First-principles data

HSE06@PBE run on antifluorite disodium selenide (Fm-3m), +2% strain along [001], no Poisson relaxation finished: calculated lowest direct bandgap = 2.780 eV
r2SCAN+rVV10 run on Zr2TaNb2N5 (R3m) finished: DOS near EF (about ±0.2 eV) = 0.401 states/eV per atom
PBE+D3(BJ) run on BaBiSe2Br (I4mm) finished: atomic volume = 35.2 Å³/atom
GGA-PBE run on RbNdTe2 (R-3m) finished: DOS near EF (about ±0.2 eV) = 1.274 states/eV per atom, mean magnitude of the group velocity on the Fermi surface = 0.848 10⁵ m/s, spin polarization around the Fermi energy = 99.85 %, maximum spin magnetic moment on a single atom = 3.209 μ_B